Calculated properties

a Ga dangling bond (backed by three N) with added NH2 near the interface of Al2SiO5 on GaN(0001), 0.8 Å into the GaN from interface 1, the Ga face, (0001), of GaN against Al2SiO5 by HSE06 hybrid DFT (remark: one site in one model; the site was built around H, so may be tight; a lower structure may be missing; the passivant also bonds to other atoms; its depth differs with its charge; not checked against measurements) → passivation ΔE referenced to molecular N₂ and H₂, midgap Fermi level of GaN, negative if exothermic 0.06 eV, energy of passivation by NH₃ with release of 1/2 H₂ (exothermic if negative), Fermi level at mid-gap of GaN 1.17 eV
regular Si-Si bond with added NH near the interface of SiO2 on relaxed Si0.25Ge0.75(001), 0.7 Å into the Si0.25Ge0.75 from interface 2 by r2SCAN meta-GGA (remark: one site in one model; a lower structure may be missing; not checked against measurements) → passivation ΔE referenced to molecular N₂ and H₂, midgap Fermi level of Si₀.₂₅Ge₀.₇₅, negative if exothermic -1.39 eV, passivation reaction energy (negative if exothermic) from NH3, releasing H2 (Fermi level at mid-gap of Si0.25Ge0.75) -0.40 eV